Simulation summary

cesium rubidium plutonium chloride (Cs2RbPuCl6) in P21/c was studied in r²SCAN+U, where its calculated smallest direct band-gap energy Eg,dir equals 2.07 eV and its bandgap calculated with spin–orbit coupling (SOC) equals 1.90 eV.
ReGa4 in Im-3m was studied in r²SCAN, where its ε2^inter(3 eV) equals 13 and its ε2^inter(5 eV) equals 25.
La5AuIn2 in Pbam was studied in r²SCAN, where its La–Au nearest-neighbor distance equals 3.10 Å and its La–In nearest-neighbor distance equals 3.34 Å.
Within r²SCAN, K2AcNpO6 in P21/c is found to have an energy separation to the next conduction band of 0.00 eV, an effective hole mass of 1.7 m_0, a hole density-of-states effective mass of 2.3 m_0, a Nv at room temperature of 8.8e+19 cm⁻³ and a valence-band separation Ev1 − Ev2 of 0.00 eV.
Within r²SCAN+rVV10, rubidium bismuth neptunium sulfide (Rb2Bi2NpS6) in C2/m is found to have an electron effective mass for density of states calculations of 15 m_0, an effective conduction band density of states (300 K) of 1.5e+21 cm⁻³, an energy separation to the next conduction band of the same spin of 0.00 eV, an effective hole mass of 1.7 m_0, a hole density-of-states effective mass of 2.3 m_0 and a Nv at room temperature of 8.9e+19 cm⁻³.
ordered Hf0.5Ti0.5W2 in F-43m was studied in r²SCAN, where its ε2^inter(0.5 eV) equals 13, its ε2^inter(0.75 eV) equals 17, its ε2^inter(1 eV) equals 32, its ε2^inter(1.25 eV) equals 35, its ε2^inter(1.5 eV) equals 33 and its ε2^inter(2 eV) equals 35.
Within r²SCAN, Hf3NiAu2Al3 intermetallic in P-62m is found to have a CIELAB lightness L* of 78, a CIE a* of -1, a b* of 3 and a CIELAB chroma C* of 3.
Mg4CuAg intermetallic in I422 was studied in r²SCAN, where its Cu–Ag nearest-neighbor distance equals 2.71 Å and its Mg–Cu nearest-neighbor distance equals 2.78 Å.
cesium cerium uranium selenide (Cs2CeU2Se6) in C2/m was studied in r²SCAN+rVV10, where its electron effective mass for density of states calculations equals 2.3 m_0, its effective conduction band density of states (300 K) equals 8.8e+19 cm⁻³, its energy separation to the next conduction band of the same spin equals 0.63 eV, its exchange splitting between the conduction band minima of the two spin channels equals 1.03 eV, its effective hole mass equals 5.4 m_0 and its hole density-of-states effective mass equals 6.0 m_0.
Within r²SCAN, scandium cobalt germanide (Sc6Co2Ge) in Immm is found to have a mean atomic volume of 19.2 A^3/atom.
CsCrP2SeS6 in C2 was studied in r²SCAN+rVV10, where its mean atomic volume equals 25.7 A^3/atom.
Within r²SCAN+rVV10 shifted to the HSE06 gap, copper cadmium chloride (CuCd2Cl6) in C2/m is found to have a long-wavelength refractive index of 1.88, an electronic dielectric constant of 3.53, a n(589 nm) of 1.97, a double refraction at long wavelengths of 0.058, a birefringence at 589 nm of 0.079 and an energy at which direct absorption first reaches 1 per micrometre of 2.39 eV.
Sc2SnC MAX phase was studied in r²SCAN, where its ε2^inter(3 eV) equals 10 and its ε2^inter(5 eV) equals 7.1.
Within r²SCAN+rVV10, Ba8SrAu6 intermetallic in R-3 is found to have a mean atomic volume of 42.5 A^3/atom.
GeVS2 in P63/mmc was studied in r²SCAN, where its net magnetization equals 0.00 μ_B/atom.
Within r²SCAN, calcium platinum indium germanide (Ca2Pt3InGe4) in P-4m2 is found to have an average Bader volume of Ca of 14.0 Å^3, an average Bader volume of Pt of 25.4 Å^3, an average Bader volume of In of 19.4 Å^3 and an average Bader volume of Ge of 18.2 Å^3.